Simulation summary

transition-state theory on rev-vdW-DF2//r2SCAN+rVV10 (no better than guessing on published processes) predicts that the initial uptake of RuO4 after the inhibitor pyrrole (100 Pa; a layer with a one-molecule gap in each cell wherever it stays) on clean (100) face of TiN versus amorphous Si$_{3}$N$_{4}$ carrying 4.3 NH$_{2}$ and 4.3 NH groups per square nanometer (precursor pressure at the surface 10 Pa) (remark: this method missed its lab check on sticking probabilities; first steps on ideal surfaces, not a film's selectivity; one patch of a glass that a learned potential made; the limits are for a further step that takes 1 s or no time; the slab has a lower form; this approach missed its lab check on selectivity; uptake on Si3N4 is rough; uptake on TiN(100) may be too high) has a lower limit of lg(r_TiN(100)/r_Si$_{3}$N$_{4}$) at 350 °C of 7.8 and a log10 of the TiN(100)/Si$_{3}$N$_{4}$ uptake rate ratio, upper limit, at 350 °C of 10.1.